DFT results

## Co$_3$Ti, slab model of the (0001) surface, about 8 Å thick, with Pt for the outermost Ti
DFT (PBEsol) results
remark: doubtful
mean distance to the closest neighbouring atom: 2.457 Å
vertical distance between the top and bottom atoms: 6.086 Å
nearest-neighbor distance between a substituted site and the rest of the film: 2.497 Å

## rhombohedral Bi$_2$CaO$_4$ (R-3m, rhombohedral)
mBEEF results
average electron effective mass: 1.65 m0

## tetragonal MnSi$_2$ (I4/mmm, tetragonal), (001) surface plane, 14.6 Å film
LDA (VWN) results
remark: doubtful: it includes the strain energy of another functional's geometry
γ$_{surf}$: 2.45 J/m²

## hexagonal BeNaP (P-6m2, hexagonal)
r2SCAN meta-GGA results
computed maximum bandgap in the neighbourhood of the Fermi energy: 1.056 eV
computed HOMO-LUMO gap: 1.056 eV

## rhombohedral CoF$_6$Pt (R-3, rhombohedral)
WC results
remark: doubtful
computed maximum bandgap in the neighbourhood of the Fermi energy: 0.403 eV

## Sc3Pt2Zn9 (C2/m), neutral Sc vacancy (next to 4 Pt and 12 Zn), 28-atom cell
DFT (PBEsol) results
density of states within about 0.4 eV of the Fermi energy: 0.492 states/eV per atom

## tetragonal CoPt (I4$_1$/amd, tetragonal), (110) surface plane, 9.2 Å film
EAM (force field) results
γ$_{surf}$: 2.74 J/m²

## cubic La$_4$O (Pm-3m, cubic), substitutional fluorine impurity at the oxygen site, 25% F
r2SCAN meta-GGA results
a-axis lattice constant: 5.228 Å
mean dopant–neighbour distance over the 6 closest atoms: 2.732 Å
ΔV/V (per-atom volumes): 1.507 %

## trigonal Ag$_2$Cu$_3$In (P3m1, trigonal), substitutional nickel impurity at the silver site (site 3 of 4), 1 in 16
HSE06 hybrid DFT results
remark: doubtful: it includes the strain energy of another functional's geometry
substitutional energy: 0.66 eV

## orthorhombic BaMnN$_3$ (Cmcm, orthorhombic), (100) surface plane, 6.2 Å film
DFT (PBEsol) results
remark: doubtful: the cells may differ in a second way, such as a distortion that only some of them made, so their differences needn't come from the stated change
density of states within about 0.2 eV of the Fermi energy: 0.505 states/eV per atom
spin polarization around the Fermi energy: -21.07 %
largest local magnetic moment (spin contribution): 0.532 Bohr magnetons

## monoclinic Cl$_2$Cs$_2$F$_4$Ti (C2/m, monoclinic), substitutional bromine impurity at the chlorine site, 1 in 8
DFT (PBEsol) results
average distance from the impurity site to its closest neighbour: 2.571 Å

## Nb3Au2 (I4/mmm), Pb substituting for Au, 1 in 10
DFT (PBEsol) results
density of states within about 0.4 eV of the Fermi energy: 0.598 states/eV per atom

## orthorhombic MoSi$_8$Ti$_6$W (Cmmm, orthorhombic)
TM results
remark: doubtful: it includes the strain energy of another functional's geometry
mixing enthalpy with respect to Pmmm Ti$_3$MoSi$_4$ and Pmmm Ti$_3$WSi$_4$: -0.397 meV/atom

## tetragonal ordered Mg$_{0.4}$Zn$_{0.6}$Te (I-4m2, tetragonal), (100) surface plane, 6.6 Å film
HSE06 hybrid DFT results
computed energy band gap: 2.41 eV

## monoclinic NaO$_2$Y (C2/c, monoclinic), neutral yttrium vacancy (site 1 of 2), 32-atom cell
v2-sregTM results
total spin moment per cell: 3.012 Bohr magnetons
largest local magnetic moment (spin contribution): 0.398 Bohr magnetons

## orthorhombic NiRu$_4$ (Immm, orthorhombic), (001) surface plane, 19.6 Å film
DFT (PBEsol) results
workfunction: 4.54 eV

## hexagonal MgNiP (P6$_3$/mmc, hexagonal), substitutional boron impurity at the phosphorus site, 1 in 8
r2SCAN meta-GGA results
remark: doubtful
substitutional energy: 2.06 eV

## cubic Mn$_2$SiTa (Fm-3m, cubic)
HSE12 results
spin polarization around the Fermi energy: -99.99 %

## Ba2Y2O5 (C2/m), (010) surface, 4.3 Å film
HSE12 results
CBM depth below vacuum: 0.83 eV

## KAg2AlF6 (R-3)
r2SCAN meta-GGA results
computed maximum bandgap in the neighbourhood of the Fermi energy: 3.020 eV
computed HOMO-LUMO gap: 3.020 eV

## SrZn4O5 (C2/m)
MACE-MPA-0 (machine-learned potential) results
highest phonon frequency at q = 0 for the cell used in the calculation: 518.7 cm^-1

## cubic Cl$_6$CsFrTe (F-43m, cubic)
EV93 results
orientationally averaged effective hole mass (harmonic average): 3.044 m0

## monoclinic C$_4$Sc$_2$Zr$_3$ (C2/m, monoclinic)
DFT (PBEsol) results
density of states within about 0.2 eV of the Fermi energy: 0.443 states/eV per atom
G$_{VRH}$: 116.2 GPa
E$_{VRH}$: 280.7 GPa
Poisson's ratio (Voigt–Reuss–Hill average): 0.208
polycrystalline P-wave velocity: 7.670 km s⁻¹
polycrystalline transverse sound velocity: 4.656 km s⁻¹

## monoclinic AgAu$_6$Sn$_5$ (Pm, monoclinic), substitutional zinc impurity at the silver site, 1 in 4
DFT (PBEsol) results
density of states within about 0.4 eV of the Fermi energy: 0.359 states/eV per atom

## tetragonal Ag$_4$Ca$_5$Zn (P4/mmm, tetragonal), (110) surface plane, 7.8 Å film
HSE06 hybrid DFT results
computed energy band gap: 0.00 eV

## tetragonal BiNaO$_6$Ti$_2$ (P4mm, tetragonal), neutral sodium vacancy, 40-atom cell
r2SCAN meta-GGA results
average outward relaxation of the first-neighbor shell around the defect: 0.091 Å
maximum host-atom displacement: 0.180 Å

## BaPd6Ge4 (P-6m2)
r2SCAN meta-GGA results
a-axis lattice constant: 7.277 Å
c lattice constant: 4.153 Å

## BaAuGa2 (R-3m)
DFT (PBEsol) results
cell volume per atom: 24.9 A^3/atom

## monoclinic Al$_2$As$_6$GaIn$_3$ (Cm, monoclinic)
DFT (PBEsol) results
computed maximum bandgap in the neighbourhood of the Fermi energy: 0.346 eV
computed HOMO-LUMO gap: 0.346 eV

## Fe2Co3Ni2, (100) film, about 8 Å thick (on the ordered crystal's own axes), with Cu for the outermost Fe
N12 results
magnetic moment per atom: 1.20 μ_B/atom

## orthorhombic CuRb$_2$Se$_4$Ta (Fddd, orthorhombic), (010) surface plane, 13.8 Å film
optB88-vdW results
remark: doubtful: it includes the strain energy of another functional's geometry
γ$_{surf}$: 0.35 J/m²

## Mg2Cd4SeS4Te (Cm)
HSE06 hybrid DFT results
formation energy: -0.92 eV/atom